First-principles data

zinc-blende GeSi, Y_Si, at the chemical-potential limit giving the lowest formation energy, Δμ(Y) = -2.07 eV, Δμ(Si) = 0 eV (elemental references) / r2SCAN with HSE06 band edges (remark: not converged with the cell's size; not checked against measurements) / defect formation energy of the +1 charge state for EF at the valence band edge: 3.59 eV / defect formation energy of the 0 charge state for EF at the valence band edge: 3.89 eV / defect formation energy of the -1 charge state for EF at the valence band edge: 4.33 eV / formation energy (EF = Eg/2): 3.79 eV
hexagonal gallium(III) nitride, Si_Ga, at the chemical-potential limit giving the lowest formation energy, Δμ(Si) = -1.24 eV, Δμ(Ga) = 0 eV (elemental references) / r2SCAN with HSE06 band edges (remark: not checked against measurements) / defect formation energy of the +1 charge state for EF at the valence band edge: -2.11 eV / formation energy (EF = Eg/2): -0.50 eV
B1 magnesia, As_Mg, at the chemical-potential limit giving the lowest formation energy, Δμ(As) = 0 eV, Δμ(Mg) = -3.64 eV (elemental references) / r2SCAN with HSE06 band edges (remark: an unsure finite-size correction; not checked against measurements) / defect formation energy of the +3 charge state for EF at the valence band edge: -5.39 eV / defect formation energy of the -3 charge state for EF at the valence band edge: 22.76 eV
monoclinic zirconium oxide, Rh_Zr, using elemental reference phases for the atomic chemical potentials / hybrid DFT (HSE06) (remark: a hybrid suits this metal reservoir poorly; not checked against measurements) / defect formation energy of the -2 charge state for EF at the valence band edge: 15.76 eV / defect formation energy of the -3 charge state for EF at the valence band edge: 19.84 eV
zinc-blende InAs (F-43m), Be on In's site, in the growth that favours it most, with chemical potentials relative to the elements of -0.11 eV for Be and -0.42 eV for In / r2SCAN+rVV10 with HSE06 band edges (remark: not checked against measurements) / defect formation energy of the -1 charge state for EF at the valence band edge: 0.82 eV / formation energy (EF = Eg/2): 0.61 eV
HfZrO4 (P-1), interstitial Fe, an ordered alloy, in the growth that favours it most, with chemical potentials relative to the elements of 0 eV for Fe / r2SCAN with HSE06 band edges (remark: a lower state may be missing; an unsure finite-size correction; not checked against measurements) / defect formation energy of the +4 charge state for EF at the valence band edge: -6.24 eV
m-hafnium dioxide, B_O, Wyckoff 4e, first shell of 3 Hf + 1 O, mean neighbour distance 2.19 Å, at the chemical-potential limit most favourable to the defect (B: -1.57 eV, O: -5.67 eV, zero = pure element) / r2SCAN with HSE06 band edges (remark: not checked against measurements) / defect formation energy of the +4 charge state for EF at the valence band edge: -9.05 eV / defect formation energy of the +3 charge state for EF at the valence band edge: -6.31 eV / defect formation energy of the +2 charge state for EF at the valence band edge: -2.77 eV / defect formation energy of the +1 charge state for EF at the valence band edge: 0.76 eV / defect formation energy of the 0 charge state for EF at the valence band edge: 5.06 eV / defect formation energy of the -1 charge state for EF at the valence band edge: 9.56 eV
AlAs4In3 (P-43m), Mg_Al, ordered alloy, at the chemical-potential limit that minimizes the defect formation energy, μ_Mg = -1.26 eV and μ_Al = -1.15 eV referenced to the elements / r2SCAN+rVV10 with HSE06 band edges + a hydrogenic model with r2SCAN's band mass (remark: not checked against measurements) / defect formation energy of the 0 charge state for EF at the valence band edge: 0.91 eV
CuAu-ordered AlAs2Ga (P-4m2), H_i, ordered alloy, under the most favorable growth conditions for the defect, Δμ_H = -0.71 eV relative to the elemental phase / r2SCAN with HSE06 band edges (remark: a lower state may be missing; not checked against measurements) / defect formation energy of the +1 charge state for EF at the valence band edge: 1.23 eV / defect formation energy of the -1 charge state for EF at the valence band edge: 2.98 eV / formation energy (EF = Eg/2): 2.06 eV
GeSi3 (P-4m2), K on Ge's site, an ordered alloy, in the growth that favours it most, with chemical potentials relative to the elements of -0.58 eV for K and 0 eV for Ge / r2SCAN with HSE06 band edges (remark: not converged with the cell's size; not checked against measurements) / defect formation energy of the 0 charge state for EF at the valence band edge: 5.18 eV / defect formation energy of the -1 charge state for EF at the valence band edge: 5.82 eV / defect formation energy of the -2 charge state for EF at the valence band edge: 6.89 eV / defect formation energy of the -3 charge state for EF at the valence band edge: 8.28 eV / formation energy (EF = Eg/2): 5.18 eV
hexagonal lanthanum(III) oxide (P-3m1), Ta_i, using elemental reference phases for the atomic chemical potentials / hybrid DFT (HSE06) (remark: a lower state may be missing; a hybrid suits this metal reservoir poorly; not checked against measurements) / defect formation energy of the +3 charge state for EF at the valence band edge: -5.89 eV / defect formation energy of the +2 charge state for EF at the valence band edge: -2.20 eV / defect formation energy of the +1 charge state for EF at the valence band edge: 1.73 eV
sinoite (disilicon dinitride oxide), W_Si, at the chemical-potential limit giving the lowest formation energy, Δμ(W) = 0 eV, Δμ(Si) = -1.48 eV (elemental references) / r2SCAN with HSE06 band edges (remark: an unsure finite-size correction; not checked against measurements) / defect formation energy of the -3 charge state for EF at the valence band edge: 19.23 eV / defect formation energy of the -4 charge state for EF at the valence band edge: 26.70 eV
cubic zinc(II) selenide, N_Se, at the chemical-potential limit giving the lowest formation energy, Δμ(N) = -1.03 eV, Δμ(Se) = -1.7 eV (elemental references) / r2SCAN with HSE06 band edges + a hydrogenic model with r2SCAN's band mass (remark: not checked against measurements) / defect formation energy of the 0 charge state for EF at the valence band edge: 2.88 eV
Al7BN8 (Cm), P_B, ordered alloy, at the chemical-potential limit that minimizes the defect formation energy, μ_P = 0 eV and μ_B = -1.72 eV referenced to the elements / r2SCAN with HSE06 band edges (remark: the host itself is unstable; the chemical potentials are unsure; not checked against measurements) / defect formation energy of the +2 charge state for EF at the valence band edge: -6.06 eV / defect formation energy of the 0 charge state for EF at the valence band edge: 0.82 eV / defect formation energy of the -1 charge state for EF at the valence band edge: 5.12 eV / defect formation energy of the -2 charge state for EF at the valence band edge: 9.08 eV / formation energy (EF = Eg/2): -0.97 eV
alpha-trisilicon tetranitride, S_N, 6c site, 3 Si neighbors, mean distance 1.73 Å, chemical potentials giving the lowest formation energy: Δμ(S) = -1.14 eV, Δμ(N) = -2.23 eV (elemental references) / r2SCAN with HSE06 band edges (remark: not converged with the cell's size; not checked against measurements) / defect formation energy of the +1 charge state for EF at the valence band edge: 0.00 eV / defect formation energy of the -1 charge state for EF at the valence band edge: 8.60 eV / defect formation energy of the -2 charge state for EF at the valence band edge: 13.81 eV / formation energy (EF = Eg/2): 3.06 eV
2H-tungsten(IV) selenide, Cu_W, at the chemical-potential limit giving the lowest formation energy, Δμ(Cu) = -0.31 eV, Δμ(W) = -1.7 eV (elemental references) / r2SCAN+rVV10 with HSE06 band edges (remark: an unsure finite-size correction; not checked against measurements) / defect formation energy of the -4 charge state for EF at the valence band edge: 8.39 eV